| formula | symmetry | theory | volume [Å³/atom] |
|---|---|---|---|
| PbThTe₃ | #62 | r2SCAN+rVV10 | 34 |
| K₂SrHgF₆ | #14 | r2SCAN | 18 |